Computed values

1. clean TiN(100), N atom (bonded to 2 C and Zr, and to Ti of the surface; N-C 1.46 to 1.47 Å, N-Zr 2.33 Å, N-surface Ti 2.26 Å; one of 2 alike) of intact adsorbed ZrCp(NMe2)3, θ = 0.86 nm⁻²: r2SCAN ΔSCF on r2SCAN+rVV10 geometries (remark: its lab check passed, but had no case like this; the hole is probably overscreened in this small cell) N 1s BE (vs. E_F, one-point calibration to experiment) 399.02 eV, N 1s CLS relative to the substrate component 1.80 eV, final-state contribution to the N 1s core-level shift relative to the substrate peak 1.05 eV
2. (010)-oriented monoclinic ZrO2 between two (001)-oriented TiN electrodes with O added at an areal density of 5.5 nm⁻², N atom (bonded to 5 Ti at 2.07 to 2.13 Å; 2.2 Å into the electrode from the electrode's outer plane) in a stack: PBEsol ΔSCF on r2SCAN geometries (remark: atoms' shifts narrowly missed their lab check; one small model of the interface) N 1s BE (vs. E_F, calibrated to one measured line) 397.05 eV, ΔBE (N 1s, vs. electrode-interior mean) -0.35 eV, initial-state shift ΔE_B of the N 1s level relative to its mean in the interior of the electrode -0.27 eV, core-hole screening contribution to the N 1s binding energy shift from the average line position inside the electrode -0.08 eV